Computed values

Within DFT (PBEsol), a neutral H interstitial in MgAg2Cu (space group I-4m2) (36-atom cell, from the pure elements) is found to have a formation energy of 0.35 eV.